## film of tetragonal CdSnAs$_2$(100) on cubic CdSe(100), coincidence cell 3
r²SCAN+rVV10 results
work of separation: 1.55 J/m^2
closest approach of atoms across the junction: 2.59 Å
potential step due to the interface dipole: -1.47 eV

## crystalline Rh/a-HfO$_2$, with 2 interfacial O atoms per nm²
r²SCAN results
remark: a learned potential made the glass; this method failed its lab check
Φ$_m$,eff: 5.124 eV

## tetragonal KInTe$_2$(110) grown on rhombohedral BaSiF$_6$(11$\bar{2}$0)
r²SCAN+rVV10 with HSE06 band edges results
valence band offset E$_v$(film) − E$_v$(substrate): 6.12 eV
conduction band offset E$_c$(film) − E$_c$(substrate): -2.58 eV

## Ru$_2$Si/Si(110) metal-semiconductor junction, with In segregated at the interface
r²SCAN results
areal energy density of the interface: -0.14 J/m^2

## cubic ZnTe(100) with a tetragonal FePd(001) overlayer
r²SCAN+rVV10 with HSE06 band edges results
remark: this method failed a lab check: a barrier's change between two metals on one substrate
electron injection barrier: 1.59 eV
hole injection barrier: 0.44 eV

## Cu(111)/B-type pentoxide-structured Ta$_2$O$_5$(110) interface
r²SCAN+rVV10 with HSE06 band edges results
electron injection barrier: 1.83 eV

## Pnnm RuAs2(101) on I4/mmm BaO2(001)
r²SCAN+rVV10 results
work of separation: 0.55 J/m^2
d$_{min}$ (film–substrate): 2.07 Å
interfacial dipole shift: 1.47 eV

## film of cubic HoN(100) on tetragonal Cu$_2$WS$_4$(001)
r²SCAN+rVV10 results
work of separation: 0.51 J/m^2
d$_{min}$ (film–substrate): 3.07 Å
interfacial dipole shift: -0.74 eV

## film of tetragonal In(110) on hexagonal CdS(11$\bar{2}$0)
r²SCAN+rVV10 results
d$_{min}$ (film–substrate): 2.59 Å
interfacial dipole shift: -0.85 eV

## cubic Na$_3$OCl(100) grown on tetragonal Cu$_2$ZnGeTe$_4$(001)
r²SCAN+rVV10 with HSE06 band edges results
valence band offset E$_v$(film) − E$_v$(substrate): -1.28 eV
conduction band offset E$_c$(film) − E$_c$(substrate): 1.99 eV

## P42/mnm MgF2(110) on P4/mmm TiAl(001)
r²SCAN+rVV10 results
remark: an idealized interface; this method failed its lab check
clamped-ion inverse interface capacitance: -1.3 m²/F
additional equivalent oxide thickness (EOT) with clamped ions: -0.4 Å

## F-43m CdSe(110) on P-4m2 InGaSb2(112) [zincblende (110)], fit 2
r²SCAN+rVV10 results
work of separation: 1.02 J/m^2
closest approach of atoms across the junction: 2.51 Å
potential step due to the interface dipole: 0.26 eV

## Te substituting for Si at the TiSi(010)/Si(110) interface, sheet concentration of 1.59×10¹⁴ atoms/cm²
HSE results
remark: an idealized interface; the same calculation in r2SCAN failed its lab check
ΔΦ$_{Bn}$ (doped − undoped): -0.14 eV

## P3121 Te(10-10) on Ia-3 Y2O3(110)
r²SCAN+rVV10 results
work of separation: 0.51 J/m^2
d$_{min}$ (film–substrate): 2.11 Å
interfacial dipole shift: 1.19 eV

## film of hexagonal LaZn$_5$(0001) on hexagonal Dy(0001)
r²SCAN+rVV10 results
work of separation: 2.86 J/m^2
d$_{min}$ (film–substrate): 2.85 Å
Φ(film) − Φ(substrate): 1.33 eV

## Pd$_5$In$_3$/Cd$_2$SeTe(110) metal-semiconductor junction
r²SCAN with HSE06 band edges results
remark: this method failed its lab check
electron injection barrier: -0.02 eV
hole injection barrier: 1.12 eV